tetragonal GaZnNi$_6$ in P4/mmm, No. 123 by r2SCAN → N(E$_F$) 0.60 per eV per atom